Simulation summary

gas-phase dissociation SnMe2(OH) → SnMe2 + OH
functional: ωB97M-V//ωB97X-D3(BJ)
remark: not checked against measurements
bond dissociation energy at 0 K: 2.82 eV

CrBr2 → CrBr + Br (gas phase)
functional: CCSD(T)//ωB97X-D3(BJ)
remark: not checked against measurements
bond dissociation energy at 0 K: 3.28 eV

the gas-phase dissociation GaHF2 → GaF2 + H
functional: r2SCAN-D4//ωB97X-D3(BJ)
remark: not checked against measurements
bond dissociation energy at 0 K: 3.27 eV

cleavage of the SnCl3–NSi2H6 bond in gas-phase SnCl3(NSi2H6)
functional: ωB97M-V//ωB97X-D3(BJ)
remark: not checked against measurements
bond dissociation energy at 0 K: 3.32 eV

gas-phase dissociation APTES → CH3CH2OSi(CH2CH2CH2)(OCH2CH3)2 + NH2, parent molecule: (3-aminopropyl)triethoxysilane
functional: ωB97M-V//ωB97X-D3(BJ)
remark: not checked against measurements
bond dissociation energy at 0 K: 3.66 eV

TaH2Cl2 → TaH2Cl + Cl (gas phase)
functional: CCSD(T)//ωB97X-D3(BJ)
remark: not checked against measurements
bond dissociation energy at 0 K: 5.02 eV

gas-phase dissociation MoMeCl2 → MoCl2 + CH3
functional: B2GP-PLYP-D3(BJ)//ωB97X-D3(BJ)
remark: not checked against measurements
bond dissociation energy at 0 K: 2.48 eV

the gas-phase dissociation H2S → SH + H
functional: r2SCAN-D4//ωB97X-D3(BJ)
remark: not checked against measurements
bond dissociation energy at 0 K: 3.77 eV

gas-phase dissociation ZrCpF → ZrCp + F
functional: B2GP-PLYP-D3(BJ)//ωB97X-D3(BJ)
remark: not checked against measurements; a ground state's spin is unsure
bond dissociation energy at 0 K: 7.04 eV

the gas-phase dissociation HfF(NMe2) → HfF + NMe2
functional: ωB97M-V//ωB97X-D3(BJ)
remark: not checked against measurements
bond dissociation energy at 0 K: 3.82 eV

cleavage of the BH–NH3 bond in gas-phase BH(NH3)
functional: PBE0-D3(BJ)//ωB97X-D3(BJ)
remark: not checked against measurements; a ground state's spin is unsure
bond dissociation energy at 0 K: 0.86 eV

SnH2(CO) → SnH(CO) + H (gas phase)
functional: PBE0-D3(BJ)//ωB97X-D3(BJ)
remark: not checked against measurements
bond dissociation energy at 0 K: 2.38 eV

gas-phase dissociation PdH(acac) → Pd(acac) + H, acac: acetylacetonato
functional: B2GP-PLYP-D3(BJ)//ωB97X-D3(BJ)
remark: not checked against measurements
bond dissociation energy at 0 K: 2.22 eV

gas-phase dissociation W(OMe)3 → W(OMe)2 + OCH3
functional: PBE0-D3(BJ)//ωB97X-D3(BJ)
remark: not checked against measurements; a ground state's spin is unsure
bond dissociation energy at 0 K: 3.56 eV

gas-phase dissociation MoCp2(NH2)2 → MoCp(NH2)2 + Cp
functional: B2GP-PLYP-D3(BJ)//ωB97X-D3(BJ)
remark: not checked against measurements; a ground state's spin is unsure
bond dissociation energy at 0 K: 2.80 eV

the gas-phase dissociation Ru(C2Me2)(CO)3 → Ru(C2Me2)(CO)2 + CO, C2Me2: 2-butyne
functional: PBE0-D3(BJ)//ωB97X-D3(BJ)
remark: not checked against measurements
bond dissociation energy at 0 K: 1.60 eV